First-principles data

Q: What does optB88-vdW//rev-vdW-DF2 give for (CH3)2NNH2(ads) → CH3N(CH2)NH2(ads) + H(ads) on Rh(111) at a Cl precoverage of 6.0 nm⁻² (1.01 nm² cell) (remark: the same calculation in rev-vdW-DF2 missed its lab check on clean surfaces' barriers; any barrier to entering the layer is left out)?
A: The TS energy vs. gas-phase reactant is -0.90 eV.

Q: What does r2SCAN+rVV10//rev-vdW-DF2 give for the reaction HCOOH* → COOH* + H* on Ru(0001) precovered with 1.3 dmbd per nm² (1.59 nm² cell, dmbd: 2,3-dimethylbutadiene) (remark: the same calculation in rev-vdW-DF2 missed its lab check on clean surfaces' barriers; any barrier to entering the layer is left out)?
A: The TS energy vs. gas-phase reactant is -0.86 eV.

Task: estimate the r2SCAN+rVV10//rev-vdW-DF2 result for the reaction CH3OH* → CH2OH* + H* on Mo(321) precovered with 9.0 CO per nm² (1.11 nm² cell) (remark: the same calculation in rev-vdW-DF2 missed its lab check on clean surfaces' barriers; the layer has a lower arrangement that the search missed; the search may have missed a lower arrangement of the layer; any barrier to entering the layer is left out).
Answer: TS energy vs. gas-phase reactant 0.06 eV

Q: What does RPBE//rev-vdW-DF2 give for the reaction Ir(hfac)(CO)2* → Ir(CF3C(O)CC(CF3)O)(CO)2* + H* on Ir(111) precovered with 11.2 Al per nm² (1.61 nm² cell, hfac: hexafluoroacetylacetonate) (remark: the surface itself rearranges; the layer rearranges into a higher form than its reference, and a lower one may exist; the search may have missed a lower arrangement of the layer; only an estimate, as no saddle converged; further bonds break past the saddle)?
A: The TS energy vs. gas-phase reactant is -0.99 eV.

Q: What does RPBE//rev-vdW-DF2 give for the reaction AlH3(N(CH3)3)* → AlH2(N(CH3)3)* + H* on Al/Ir-terminated IrAl(110) precovered with 2.9 PF3 per nm² (1.02 nm² cell)?
A: The TS energy vs. gas-phase reactant is -1.73 eV and the ETS(covered) − ETS(clean), both relative to the gas phase is 0.87 eV.

Q: What does RPBE//rev-vdW-DF2 give for the reaction Si3H8* → SiH3SiHSiH3* + H* on Ni-terminated δ-Ni2Si(100) (axes b < a < c) precovered with 5.7 CO per nm² (1.05 nm² cell)?
A: The TS energy vs. gas-phase reactant is 0.44 eV and the ETS(covered) − ETS(clean), both relative to the gas phase is 2.38 eV.

Task: estimate the RPBE//rev-vdW-DF2 result for SiI3OH* → SiI3* + OH* on the Si-terminated (10-11) surface of hexagonal MoSi2 (remark: the surface itself rearranges).
Answer: TS energy vs. gas-phase reactant 1.53 eV

Q: What does optB88-vdW//rev-vdW-DF2 give for the reaction SiCl4* → SiCl3* + Cl* on Si-terminated NbSi2(10-12) precovered with 6.5 CH3 per nm² (1.53 nm² cell) (remark: the same calculation in rev-vdW-DF2 missed its lab check on clean surfaces' barriers; the barrier may be too high, as the path starts above the reactants' lowest state; the surface itself rearranges; may include a further rebuilding of the surface; the barrier may be too low, as DFT didn't follow the whole path)?
A: The TS energy vs. gas-phase reactant is 0.98 eV.

Q: What does r2SCAN+rVV10//rev-vdW-DF2 give for H transfer to the surface (SiH2Cl2* → SiHCl2* + H*) on the Si-terminated (112) slab of tetragonal WSi2 with a preadsorbed Cl layer of 8.0 atoms nm⁻² (1.24 nm² cell) (remark: the same calculation in rev-vdW-DF2 missed its lab check on clean surfaces' barriers; the layer has a lower arrangement that the search missed; the surface itself rearranges; counts from the reactant's rearranged layer; the top may be too high, as its layer is in a higher form than the reactant's; may include a further rebuilding of the surface)?
A: The TS energy vs. gas-phase reactant is 2.00 eV and the ETS(covered) − ETS(clean), both relative to the gas phase is 2.09 eV.

Q: What does RPBE//rev-vdW-DF2 give for the reaction Co(iPr-amd)2* → Co(iPr-amd)* + iPr-amd* on Si-terminated CoSi2(111) precovered with 0.7 iPr-amd per nm² (1.49 nm² cell, iPr-amd: N,N'-diisopropylacetamidinate) (remark: a lower path may have been missed; only an estimate, as no saddle converged; may be bound too weakly, as this method favours another spin)?
A: The TS energy vs. gas-phase reactant is 4.35 eV.

Task: estimate the optB88-vdW//rev-vdW-DF2 result for dissociation of adsorbed Ti(CH3)Cl3 into adsorbed TiCl3 and CH3 on the Si-terminated (111) surface of C54 TiSi2 carrying 3.7 N(CH3)2 per nm² (1.36 nm² cell) (remark: the same calculation in rev-vdW-DF2 missed its lab check on clean surfaces' barriers; the barrier may be far too high, as the path may not begin at the reactant's lowest pose; any barrier to entering the layer is left out).
Answer: TS energy vs. gas-phase reactant 0.01 eV

Q: What does rev-vdW-DF2 give for the reaction Cu(hfac)2* → Cu(hfac)* + hfac* on Al-terminated θ-CuAl2(001) precovered with 21.9 Cu per nm² (1.83 nm² cell, hfac: hexafluoroacetylacetonate) (remark: this method missed its lab check on clean surfaces' barriers; the surface itself rearranges; counts from the reactant's rearranged layer; the layer is metastable; only an estimate, as no saddle converged)?
A: The TS energy vs. gas-phase reactant is -2.78 eV.

Q: What does RPBE//rev-vdW-DF2 give for the reaction Si3H8* → SiH3SiHSiH3* + H* on Ru/Si-terminated CsCl-type RuSi(110) precovered with 12.3 O per nm² (0.97 nm² cell) (remark: the layer has a lower arrangement that the search missed; the barrier may be too high, as the path starts above the reactants' lowest state; the surface itself rearranges; counts from the reactant's rearranged layer; the top may be too high, as its layer is in a higher form than the reactant's; the search may have missed a lower arrangement of the layer; may include a further rebuilding of the surface; a lower path, on which other bonds change too, may exist; any barrier to entering the layer is left out)?
A: The TS energy vs. gas-phase reactant is 1.39 eV.

Q: What does rev-vdW-DF2 give for the reaction ScCp2Cl* → ScCpCl* + (Cp)* on Al/Sc-terminated Al3Sc(111) precovered with 10.3 Sc per nm² (2.03 nm² cell) (remark: this method missed its lab check on clean surfaces' barriers; the program warned about an electronic state; DFT didn't follow the whole path)?
A: The TS energy vs. gas-phase reactant is -2.91 eV.

Task: estimate the rev-vdW-DF2 result for the reaction SiHCl3* → SiCl3* + H* on Si-terminated Mo3Si(110) precovered with 3.0 CO per nm² (1.35 nm² cell) (remark: this method missed its lab check on clean surfaces' barriers; any barrier to entering the layer is left out).
Answer: TS energy vs. gas-phase reactant -0.47 eV

Q: What does optB88-vdW//rev-vdW-DF2 give for IrF6* scission to IrF5* + F* on Si-terminated IrSi (011) (axis convention b < a < c) precovered by 7.6 Cl nm⁻² (1.57 nm² cell) (remark: the same calculation in rev-vdW-DF2 missed its lab check on clean surfaces' barriers; the barrier may be too high, as the path starts above the reactants' lowest state; the layer rearranges into a higher form than its reference, and a lower one may exist; any barrier to entering the layer is left out; the saddle is mainly another motion than the bond's breaking)?
A: The TS energy vs. gas-phase reactant is -2.30 eV.